According to PBEsol with the coupling to phonons, orthorhombic SSc₄Se₃ [#65] has a γ of 13.92 mJ/(mol K²).

According to PBEsol with the coupling to phonons, trigonal C₃Nb₂Zr [#164] has a γ of 6.88 mJ/(mol K²).